rev-vdW-DF2 predicts that a bilayer of WSiGeN4 (N-Ge-N-W-N-Si-N from the bottom) on WSiGeN4 (N-Si-N-W-N-Ge-N from the bottom) midway between AbBcBbA BcCaCcB and AbBcBbA CaAbAaC stacking (stacking listed bottom to top, anions in uppercase) (remark: not checked against measurements) has a ΔE relative to AbBcBbA BcCaCcB stacking of 12.23 meV per unit cell and a van der Waals gap (distance between facing atomic planes) of 2.993 angstrom.